Y<sub>5</sub>Mn<sub>2</sub>Te<sub>2</sub> (Cmcm, no. 63) | r²SCAN+rVV10 | mean atomic volume: 26.3 Å3/atom
SrNi<sub>5</sub>Ge<sub>3</sub> (Cmcm, no. 63) | r2SCAN | mean atomic volume: 15.0 Å3/atom
La<sub>3</sub>Cu<sub>2</sub>Si<sub>3</sub> (Cmcm, no. 63) | r2SCAN | mean atomic volume: 22.6 Å3/atom
Pr<sub>3</sub>NiGa<sub>10</sub> (Pmmm, no. 47) | r2SCAN | mean atomic volume: 19.8 Å3/atom